Calculated properties

According to r2SCAN, of the electrons alone, at long wavelengths, LuAlF6 in Pca2_1, orthorhombic has a refractive index (RI) of 1.424 and an optical birefringence of 0.018. According to r²SCAN, HgBe2F6 in C2/c has a magnetization M of 0.0 Bohr magnetons per atom. According to a model fitted to full electron-phonon transport (PBEsol, on bands fitted to HSE06's), CsRbSe in P4/nmm, tetragonal has a peak directionally averaged thermoelectric power factor for electrons, predicted by a model fit to full matrix elements of 2.2 μW/(cm K²). According to GGA-PBEsol, ThH2Br2 in P-3m1, trigonal has a (∂Eg/∂T)_V at T ≈ 300 K (fixed cell) of -0.917 meV/K, a PBEsol high-frequency dielectric constant of 5.4, a static dielectric constant (PBEsol) of 10.1 and a mean polar-mode phonon energy ħω from DFT-PBEsol of 38 meV.